Simulation summary

With r²SCAN, we obtain for HfMn2As2 (hafnium manganese arsenide) in I4/mmm (+1% biaxial strain parallel to (110)) an a of 3.990 Å, a c lattice constant of 9.346 Å, a mass density of 9.785 g/cm³, an average distance from each atom to its closest neighbor of 2.433 Å, a distance from hafnium to the closest atom in its first coordination shell of 3.052 Å and a d_max from Hf to its first coordination shell of 3.437 Å. Calculations on ScGaAl2N4 in Cm with GGA-PBEsol yield a heat of formation of -1.3 eV atom⁻¹. Calculations on CO2 in R-3c (pressure: 4 GPa) with PET-OMAD-S+D3(BJ) (machine-learned potential) yield a min. optical phonon freq. at Γ (imag. as negative) of 45.95 1/cm. Calculations on FrAg2CuS2 (francium silver copper sulfide) in C2/m with GGA-PBEsol yield a heat of formation of -0.4 eV atom⁻¹.